First-principles data

Calculations on PtSn₄ (#68) (-3.6% biaxial strain in the (001) plane) with AM05 yield a DOS near EF (about ±0.2 eV) of 0.296 states/eV per atom. With WC, we obtain for CoPt2Cu2 (R3m) a net magnetic moment μ of 0.39 μ_B/atom. With PBEsol, we obtain for SrSnHf₂O₆ (#123) a crystallographic density Dx of 7.971 g cm⁻³, an average nearest-neighbor distance of 2.214 Å, a lattice parameter a of 4.094 Å, a unit cell dimension c of 8.193 Å and an average of the 12 shortest interatomic distances from the Sn site of 2.915 Å. Calculations on a sheet of GeCrTe3 with PBE yield an EA of 4.61 eV. Calculations on In3GaO6 (R3) with mBJ yield a CBM effective mass of 0.27 m₀. With BLYP, we obtain for Ta₃Mo₅ (#47) (-3% biaxial strain in the (010) plane) a DOS near EF (about ±0.2 eV) of 0.514 states/eV per atom. Calculations on GeTi₂O₆ (#21) with rigid-ion Morse (force field) (remark: without LO-TO splitting) yield a highest Γ-point phonon frequency of 1006 1/cm. With PBEsol, we obtain for SnGe₂SiO₈ (#71) (+3% uniaxial strain along [001]) a hole effective mass mh* harmonically averaged over directions of 1.398 m₀, a ΔE vs. the undeformed cell of 9.181 meV atom⁻¹ and a uniaxial normal stress (compression negative) of 10.11 GPa. With MACE-MPA-0 (machine-learned potential), we obtain for NiAgAl₂ (#166) an E_form of -0.21 eV/atom. Calculations on MgFeGeO₄ (#62) with r2SCAN yield a largest local spin magnetic moment μ_spin of 3.650 μB. Calculations on YScB₄N₆ (#8) with PBEsol yield an E_form of -1.31 eV/atom. Calculations on FeSi₂ (iron disilicide) (#123) (+1.5% uniaxial strain along [100]) with PBE (remark: doubtful: differences from other cells or methods may come from unequal k-meshes, smearings or other settings) yield a lowest ω_opt(Γ) (< 0 if imaginary) of 218.4 1/cm. With GW (G₀W₀@PBE), we obtain for LiBeBi (P63/mmc) a calculated bandgap of 1.21 eV. With LDA, we obtain for HfMoN₂ (#187) a V/N of 10.5 Å3/atom. Calculations on 1T-vanadium disulfide with r2SCAN+rVV10 yield a DOS near EF (about ±0.2 eV) of 0.340 states/eV per atom, a ⟨vF⟩ of 1.803 10⁵ m/s, a spin polarization near the Fermi level of 62.14 % and a largest local spin magnetic moment μ_spin of 1.043 μB. Calculations on NiCu₂Al (#216) with PBE yield an E_form of -0.26 eV/atom. With PBEsol, we obtain for Gd₂CuS₄ (#139) a lattice parameter a of 4.334 Å, a unit cell dimension c of 14.65 Å, a crystallographic density Dx of 6.109 g cm⁻³ and an average nearest-neighbor distance of 2.460 Å. With PBE+U, we obtain for CoAl₂F₉ (#63) an E_form of -3.31 eV/atom. With PW91, we obtain for CdSnS₂ (#123) a DOS near EF (about ±0.2 eV) of 0.170 states/eV per atom. Calculations on NbPdGe (#129) with r2SCAN yield a DOS near EF (about ±0.2 eV) of 0.656 states/eV per atom. Calculations on NiRu (#123) with PBEsol yield a crystallographic density Dx of 11.13 g cm⁻³, an average nearest-neighbor distance of 2.563 Å, a lattice parameter a of 2.563 Å, a unit cell dimension c of 3.630 Å and an average of the 12 shortest interatomic distances from the Ru site of 2.564 Å. Calculations on Nb (Im-3m) with PW91 yield a DOS near EF (about ±0.2 eV) of 1.558 states/eV per atom and a ⟨vF⟩ of 5.489 10⁵ m/s. Calculations on BaDyFe2O5 (Pmma) with PBE+U yield an E_form of -2.60 eV/atom. With r2SCAN, we obtain for Al4PAs2Sb (Cm) an E_form of -0.53 eV/atom. Calculations on CaBAs (C2/m) (-1.2% biaxial strain in the (001) plane) with r2SCAN yield a longest As bond length in the first coordination shell of 2.671 Å and a strain along the (001) plane normal of 0.989 %. With r2SCAN+D3(BJ), we obtain for La₃Ge₂N₃O₄ (#119) (remark: doubtful: the result may have an error that comes from the set-up or the analysis) a CBM effective mass of 0.32 m₀. With PBEsol, we obtain for YSc2GaN4 (P2/m) a V/N of 11.7 Å3/atom. With r2SCAN+rVV10, we obtain for orthorhombic zinc monoantimonide (#61) (+2% uniaxial strain along [100]) a calculated minimum direct energy gap of 0.671 eV. Calculations on CdGa2GeN4 (I-4) (+0.75% biaxial strain in the (001) plane) with HSE06@PBE yield a calculated minimum direct energy gap of 2.042 eV. Calculations on AuAg₂In₃ (#42) with PBE (remark: doubtful: it includes the strain energy of another functional's geometry) yield an E_form of 0.00 eV/atom. With r2SCAN, we obtain for CsRbPtI₆ (#216) (-1.6% biaxial strain in the (111) plane) (remark: doubtful) a hole effective mass mh* harmonically averaged over directions of 0.838 m₀. With r2SCAN, we obtain for AgCrSeTe (#160) (-1.5% biaxial strain in the (0001) plane) a DOS near EF (about ±0.2 eV) of 0.430 states/eV per atom, a ⟨vF⟩ of 4.141 10⁵ m/s, a spin polarization near the Fermi level of 87.92 % and a largest local spin magnetic moment μ_spin of 3.429 μB.